Calculated properties

With DFT (r2SCAN), we obtain for the (20-21) surface of Th2Al3Si (space group No. 191) a workfunction of 4.0 eV.

Calculations on the (310) surface of Ta4CoBe (space group I422) (no spin) with DFT (r2SCAN) yield a workfunction of 4.2 eV.

With DFT (r2SCAN), we obtain for the (310) surface of Ni3CdN (space group Pm-3m) (no spin) a workfunction of 4.6 eV.

Calculations on the (101) surface of Fe3Ni2 (space group No. 139) with DFT (r2SCAN) yield a workfunction of 4.2 eV.

With r2SCAN+rVV10, we obtain for the (001) surface of Ca2Cu (space group No. 62) a workfunction of 3.0 eV.

Calculations on the (211) surface of SrMnO3 (space group Pm-3m) with DFT (r2SCAN) yield a workfunction of 4.8 eV.

With r2SCAN+rVV10, we obtain for the (210) surface of ZrCuSn (space group No. 62) a workfunction of 4.1 eV.

Calculations on the (11-23) surface of PdAg6 (space group No. 166) with DFT (r2SCAN) yield a workfunction of 4.2 eV.

With RPBE, we obtain for the (100) surface of BiPtTe (space group P213) a workfunction of 4.2 eV.

Calculations on the (121) surface of Y5Si4 (space group No. 62) with DFT (r2SCAN) yield a workfunction of 2.6 eV.

Calculations on the (301) surface of CoNi8 (space group I4/mmm) with r2SCAN+rVV10 yield a workfunction of 5.0 eV.

Calculations on the (150) surface of YSn2 (space group Cmcm) with DFT (r2SCAN) yield a workfunction of 4.0 eV.

Calculations on the (01-12) surface of ScFeCo2 (space group No. 166) with DFT (r2SCAN) yield a workfunction of 4.0 eV.

With r2SCAN+rVV10, we obtain for the (010) surface of Ca2In (space group No. 62) a workfunction of 3.3 eV.

Calculations on the (111) surface of Cu3Au2 (space group No. 83) with DFT (r2SCAN) yield a workfunction of 4.7 eV.

With DFT (r2SCAN), we obtain for the (104) surface of Fe4Al3Ge (space group P4/mmm) a workfunction of 4.5 eV.

Calculations on the (11-21) surface of LaPd2Al3 (space group P6/mmm) with DFT (r2SCAN) yield a workfunction of 3.9 eV.

Calculations on the (001) surface of YRu2SiC (space group No. 63) with DFT (r2SCAN) yield a workfunction of 3.3 eV.

With DFT (r2SCAN), we obtain for the (201) surface of TbPdGe (space group No. 62) a workfunction of 3.5 eV.

Calculations on the (30-31) surface of CaCu5-type YCu5 (space group P6/mmm) with DFT (r2SCAN) yield a workfunction of 3.9 eV.

Calculations on the (150) surface of Ca2Pt4Zn3 (space group No. 64) with DFT (r2SCAN) yield a workfunction of 3.8 eV.

With DFT (r2SCAN), we obtain for the (101) surface of Zr2Si (space group I4/mcm) a workfunction of 3.3 eV.

With DFT (r2SCAN), we obtain for the (10-10) surface of YHf2N3 (space group No. 194) a workfunction of 2.4 eV.

Calculations on the (10-10) surface of ordered Hf0.25Zr0.75 (space group No. 191) with DFT (r2SCAN) yield a workfunction of 3.7 eV.

With DFT (r2SCAN), we obtain for the (001) surface of Rb3Sn4 (space group No. 71) a workfunction of 2.0 eV.

With DFT (r2SCAN), we obtain for the (201) surface of Sc3Ni2 (space group No. 127) (no spin) a workfunction of 3.2 eV.

Calculations on the (210) surface of Hf3Al2N (space group No. 213) with DFT (r2SCAN) yield a workfunction of 3.7 eV.

With DFT (r2SCAN), we obtain for the (010) surface of CoSn2 (space group C2/m) a workfunction of 4.4 eV.

Calculations on the (31-2) surface of LiNi4O5 (space group No. 12) with DFT (r2SCAN) yield a workfunction of 4.6 eV.

With DFT (r2SCAN), we obtain for the (211) surface of ScRh2Sb (space group Fm-3m) a workfunction of 4.0 eV.

With DFT (r2SCAN), we obtain for the (101) surface of PrRhAl (space group No. 62) a workfunction of 2.9 eV.

With DFT (r2SCAN), we obtain for the (301) surface of W2Mo3Si3 (space group No. 72) a workfunction of 4.5 eV.